First-principles data

[r²SCAN+rVV10] bare Al(111) surface, surface Al atom (bonded to 9 Al, and to Hf of the adsorbate; 0.1 Å above the adsorbate-free surface's top heavy atom; one of 2 alike) beside intact adsorbed Hf(NMe2)4, coverage 0.91 × 10¹⁴ cm⁻²: shortest Al–Al bond length = 2.81 Å, maximum Al–Al bond length = 2.87 Å, Al–Hf(ads) bond length = 3.12 Å